Simulation summary

compound & space group & case & method & result \\
\hline
Fe$_{2}$Si$_{3}$ & P$\bar{4}$c2 & +2.25% biaxial strain in the (001) plane, other dimensions held & GGA-PBEsol & average distance from each atom to its closest neighbor 2.233 angstrom; shortest Si–neighbor distance in the first coordination shell 2.216 angstrom; distance from Si to its farthest first-shell neighbor 2.472 angstrom \\
Na$_{3}$Ba$_{3}$BiP$_{2}$ & P$\bar{6}$ & +5.4% shear strain between [0001] and [11-20] & GGA-PBEsol & average distance from each atom to its closest neighbor 3.117 angstrom; shortest P–neighbor distance in the first coordination shell 2.966 angstrom; distance from P to its farthest first-shell neighbor 3.476 angstrom \\
InSbSe$_{3}$ & R3m & on the lattice of BiSbSe3 & GGA-PBEsol & average distance from each atom to its closest neighbor 2.782 angstrom; average of the 3 shortest interatomic distances from the In site 2.721 angstrom \\
Cd4 S1 Se1 Te2 & P3m1 & +2% axial strain along [0001] at fixed cross-section & GGA-PBEsol & average distance from each atom to its closest neighbor 2.677 angstrom; shortest Cd–neighbor distance in the first coordination shell 2.542 angstrom; distance from Cd to its farthest first-shell neighbor 2.845 angstrom \\
ordered Mg$_{0.5}$Cd$_{0.5}$S & P3m1 & on the lattice of MgCdSe2 & GGA-PBE & average distance from each atom to its closest neighbor 2.617 angstrom; average of the 4 shortest interatomic distances from the S site 2.641 angstrom \\
ordered PtSe$_{0.5}$Te$_{0.5}$ & - & ultrathin sheet, on the lattice of Pt2STe & DFT-LDA & average distance from each atom to its closest neighbor 2.489 angstrom; thickness t measured between outermost atomic centres 4.076 angstrom; average of the 3 shortest interatomic distances from the Se site 2.413 angstrom \\
Ti$_{3}$AuC & Pm$\bar{3}$m & on the lattice of Ti3TlC & GGA-PBEsol & average distance from each atom to its closest neighbor 2.278 angstrom; average of the 12 shortest interatomic distances from the Au site 2.975 angstrom \\
LaLuO$_{3}$ & P3m1 & on the lattice of LaScO3 & DFT-LDA & average distance from each atom to its closest neighbor 2.218 angstrom; average of the 4 shortest interatomic distances from the Lu site 2.131 angstrom \\
MoSSe & - & ultrathin sheet & r²SCAN & average distance from each atom to its closest neighbor 2.451 angstrom; thickness t measured between outermost atomic centres 3.209 angstrom; a-axis lattice constant 3.250 angstrom; average of the 6 shortest interatomic distances from the Mo site 2.470 angstrom \\
Mn$_{2}$Fe$_{4}$CdPb & R$\bar{3}$m & on the lattice of Mn2Fe4CdGe & GGA-PBE & average distance from each atom to its closest neighbor 2.523 angstrom; average of the 8 shortest interatomic distances from the Pb site 2.567 angstrom \\
ordered Ga$_{0.75}$Al$_{0.25}$N & R$\bar{3}$m & +1.5% biaxial strain in the (0001) plane, other dimensions held & GGA-PBE & average distance from each atom to its closest neighbor 2.123 angstrom; shortest Al–neighbor distance in the first coordination shell 2.092 angstrom; distance from Al to its farthest first-shell neighbor 2.092 angstrom \\
ZnAu$_{2}$SiS$_{4}$ & - & ultrathin sheet & GGA-PBE & average distance from each atom to its closest neighbor 2.236 angstrom; thickness t measured between outermost atomic centres 4.895 angstrom; a-axis lattice constant 6.440 angstrom; b 7.509 angstrom; average of the 6 shortest interatomic distances from the Zn site 2.594 angstrom \\
ordered Sn$_{0.375}$Ge$_{0.625}$ & Pm & +1% biaxial strain in the (001) plane, other dimensions held & r²SCAN & average distance from each atom to its closest neighbor 2.577 angstrom; shortest Sn–neighbor distance in the first coordination shell 2.612 angstrom; distance from Sn to its farthest first-shell neighbor 2.755 angstrom \\
MoFeCu$_{2}$ & Pmmm & on the lattice of MoFePt2 & GGA-PBEsol & average distance from each atom to its closest neighbor 2.639 angstrom; average of the 12 shortest interatomic distances from the Cu site 2.713 angstrom \\
ScAlO$_{3}$ & C2/m & -2.25% uniaxial strain along [100], other dimensions held & GGA-PBEsol & average distance from each atom to its closest neighbor 1.822 angstrom; shortest O–neighbor distance in the first coordination shell 1.759 angstrom; distance from O to its farthest first-shell neighbor 1.787 angstrom \\
Sc2In2AlN5 & C2/m & +1.5% uniaxial strain along [010], other dimensions held & r²SCAN & average distance from each atom to its closest neighbor 2.185 angstrom; shortest In–neighbor distance in the first coordination shell 2.226 angstrom; distance from In to its farthest first-shell neighbor 2.409 angstrom \\